Calculated properties

compound & space group & method & onset of direct absorption at 1 per μm [eV] & computed onset above band gap [eV] & onset of direct absorption at 10 per μm [eV] & direct absorption at 589 nm [per μm] & efficiency of an ideal solar cell 0.5 μm thick by direct absorption [%] \\
\hline
NaBa3Gd3Si6O20 & Ama2 & r²SCAN shifted to the HSE06 gap & 6.61 & 0.22 & 7.76 & 0.00 & 0.0 \\
Al₁₇O₂₁N₃ & P1, No. 1 & r²SCAN shifted to the HSE06 gap & 6.08 & 0.21 & 7.86 & 0.00 & 0.0 \\
KMnBr2F & P4/mmm & r²SCAN+U+rVV10 shifted to the HSE06 gap & 5.39 & 0.34 & 5.66 & 0.00 & 0.0 \\
Na₂CuCoF₆ & P2₁/c, No. 14 & r²SCAN+U shifted to the HSE06 gap & 3.61 & 0.38 & 4.06 & 0.00 & 0.8 \\
lead sulphite & Pnma, No. 62 & r²SCAN shifted to the HSE06 gap & 4.97 & 0.00 & 5.12 & 0.00 & 0.0 \\
alpha-quartz SiO2 & P3221 & r²SCAN shifted to the HSE06 gap & 9.24 & 1.46 & 9.56 & 0.00 & 0.0 \\
NaVOF4·H2O & Pna21 & r²SCAN shifted to the HSE06 gap & 5.21 & 0.05 & 6.30 & 0.00 & 0.0 \\
TlAgPb₂Cl₆ & R3, No. 146 & r²SCAN shifted to the HSE06 gap + SOC & 3.28 & 0.13 & 3.72 & 0.00 & 2.2 \\
TlAl₃S₅ & C2/m, No. 12 & r²SCAN shifted to the HSE06 gap & 3.38 & 0.70 & 3.73 & 0.00 & 1.6 \\
LaZnCl5 & C2/c & r²SCAN+rVV10 shifted to the HSE06 gap & 6.05 & 0.10 & 6.14 & 0.00 & 0.0 \\
Y₂Si₄CN₆ & P2₁/c, No. 14 & r²SCAN shifted to the HSE06 gap & 4.63 & 0.28 & 4.98 & 0.00 & 0.0 \\
C₈H₁₃NO₃S & P2₁, No. 4 & r²SCAN+rVV10 shifted to the HSE06 gap & 5.27 & 0.05 & 5.65 & 0.00 & 0.0 \\